Computed values

Task: estimate the rev-vdW-DF2 on r2SCAN+rVV10 geometries result for one Li atom on a free-standing 1H-MoS2 monolayer with a top-bottom S vacancy pair at the closest possible separation (remark: the same calculation in r2SCAN+rVV10 missed its lab check; the path crosses beside the opening).
Answer: transition-state energy for penetration relative to the free atom 2.01 eV and energy at the through-sheet saddle point with respect to an adatom on the defect-free sheet 3.74 eV

Task: estimate the r2SCAN+rVV10 result for octafluorocyclobutane adsorbed on bare MgO(100) (coverage 0.71 per nm², intact) (remark: not checked against measurements).
Answer: Ead (negative values indicate attraction to the surface) -0.57 eV